{"compound": "Mn-Pt-Pd-Ni compound MnPtPdNi", "space_group": "Pmmm", "method": "LDA", "D(E) averaged from about 0.2 eV below to about 0.2 eV above EF [states/eV per atom]": 1.084, "mean carrier speed at the Fermi energy [10⁵ m/s]": 2.728, "spin polarization ratio near the Fermi energy [%]": 6.75, "largest atomic spin magnetic moment [Bohr magnetons]": 3.440}
{"compound": "In4SbBi3", "space_group": "Pmma", "system": "Pmma order with 50% unlike pairs", "method": "r2SCAN", "remark": "doubtful: it relaxed to a cell whose proportions differ from the given one's by over 8%", "formation energy from the elements [eV per atom]": 0.0}
{"compound": "ordered WS1.5Se0.5", "space_group": "P3m1", "method": "LDA", "volume [Å³/atom]": 18}
{"compound": "Zn2Cd2S3Se", "space_group": "P3m1", "method": "PBEsol", "volume [Å³/atom]": 23}
{"compound": "TaCu", "space_group": "R-3m", "method": "PBEsol", "D(E) averaged from about 0.2 eV below to about 0.2 eV above EF [states/eV per atom]": 0.757, "mean carrier speed at the Fermi energy [10⁵ m/s]": 5.225}
{"compound": "Zn4CdS4Se", "space_group": "R3m", "method": "PBEsol", "cell parameter a [Å]": 3.887, "unit-cell edge length c [Å]": 47.96, "ρ [g/cm^3]": 4.615, "mean nearest-neighbour distance [Å]": 2.349, "shortest S–neighbor distance in the first coordination shell [Å]": 2.312, "distance from sulfur to the furthest atom in its first coordination sphere [Å]": 2.513}
{"compound": "monoclinic ZrO2", "space_group": "P21/c", "system": "+1.5% uniaxial strain along [010]", "method": "AM05", "effective mass of electrons [m₀]": 1.24}
{"compound": "Mg2HgSeTe2", "space_group": "P3m1", "system": "(0001) biaxial strain, ε = +2.4%", "method": "PBE+D3(BJ)", "remark": "without LO-TO splitting", "maximum zone-center phonon frequency (no LO-TO splitting) [cm⁻¹]": 289}
{"compound": "Li-Hg compound LiHg", "space_group": "R-3m", "method": "PBEsol", "ρ [g/cm^3]": 8.956, "cell parameter a [Å]": 3.175, "average distance from the Hg site to its 12 nearest neighbors [Å]": 3.021}
{"compound": "manganese iridium cobalt germanide (Mn2IrCoGe2)", "space_group": "P-6m2", "system": "(0001) biaxial strain, ε = -2%", "method": "PBEsol", "perpendicular strain ε⊥ along the (0001) normal [%]": 1.402}
{"compound": "barium aluminum titanium oxide (BaAl2TiO6)", "space_group": "P4/mmm", "method": "SevenNet-l3i5 (machine-learned potential)", "volume [Å³/atom]": 10}
{"compound": "ordered Sn0.125Si0.875", "space_group": "Pmm2", "method": "GFN1-xTB (tight binding)", "Debye characteristic temperature from elastic data [K]": 439.7}
{"compound": "NbSiC2", "space_group": "P3m1", "system": "(0001) biaxial strain, ε = -1.6%", "method": "PET-OMat-S (machine-learned potential)", "E_strain [meV atom⁻¹]": 7.112, "⟨σ∥⟩ (tension positive) [GPa]": -5.657}
{"compound": "Ta-Mo-Co compound Ta2Mo3Co3", "space_group": "Amm2", "system": "at 3 GPa", "method": "LDA", "D(E) averaged from about 0.2 eV below to about 0.2 eV above EF [states/eV per atom]": 1.254}
{"compound": "hcp elemental cadmium", "space_group": "P63/mmc", "system": "(10-10) biaxial strain, ε = -1.5%", "method": "PBEsol", "unit-cell edge length c [Å]": 5.551, "ρ [g/cm^3]": 9.008, "mean nearest-neighbour distance [Å]": 2.897, "shortest Cd–neighbor distance in the first coordination shell [Å]": 2.897, "distance from cadmium to the furthest atom in its first coordination sphere [Å]": 3.290, "perpendicular strain ε⊥ along the (10-10) normal [%]": 1.211, "experimental value": "unstrained Cd (hcp, P63/mmc): a = 2.979, c = 5.617 Å (298 K); unstrained Cd (hexagonal, P63/mmc): density = 8.65 g/cm³ (298 K)"}
{"compound": "hafnium cobalt phosphide (HfCo3P2)", "space_group": "P6/mmm", "method": "PBEsol", "D(E) averaged from about 0.2 eV below to about 0.2 eV above EF [states/eV per atom]": 0.884, "spin polarization ratio near the Fermi energy [%]": 17.69, "largest atomic spin magnetic moment [Bohr magnetons]": 0.154}